[DFT-PBE] Cu2Al2SbPCl2 in C2, no. 5, ε_biax = +1.6% in the (100) plane, all other strains zero: mean nearest-neighbor separation = 2.310 angstrom, smallest first-neighbour distance of copper = 2.207 angstrom, maximum first-shell bond length around copper = 2.207 angstrom
[DFT-PBE] Bi2RuFeO6 in R3, no. 146: net magnetic moment μ = 0.4 μB/atom